Calculated properties

When the point defect Ge$_\text{Zn}$ in zinc telluride (ZnTe) (with the pure elements as reservoirs) is calculated with r²SCAN+rVV10 with HSE06 band edges (remark: not checked against measurements), the formation energy (E$_F$ = E$_g$/2) is 2.13 eV and the equilibrium charge state for a mid-gap Fermi level is 0.00 e.
When monolayer HfS$_2$ on monolayer ZrS$_2$ in antiparallel AbC AcB stacking (sites lettered from the bottom, anions in capitals, strained to a common lattice) is calculated with rev-vdW-DF2 (remark: not checked against measurements), the VBM energy with the top-side vacuum level set to zero is -6.484 eV and the conduction-band minimum (CBM) measured from the upper-surface vacuum level is -5.453 eV.